DFT results

RuSi in Pm-3m, No. 221, random distribution of ruthenium vacancies, defect-to-lattice-site ratio 11.8:100, corresponding to 24% of the ruthenium positions by DFT (PBEsol) → typical distance from Ru to the nearest Ru 2.85 Å, typical distance from Ru to the nearest Si 2.43 Å, typical distance from Si to the nearest Si 2.72 Å